Calculated properties

At the HSE level, MgAl2 (Fddd) shows a near-Fermi-level density of states (DOS, window half-width ≈ 0.4 eV) of 0.372 states/eV per atom.